DFT results

Q: What does r2SCAN+rVV10 give for P21/c Hf0.5Zr0.5O2 with C substituting on 3.12% of anion sites, charge-balanced by O vacancies at 3.12% site concentration (stress-free, Hf16Zr16C2O60 SQS supercell, one configuration) (remark: not checked against measurements)?
A: The smallest pseudocubic lattice constant is 5.125 Å, the length of the middle pseudocubic axis is 5.210 Å and the longest pseudocubic lattice constant is 5.296 Å.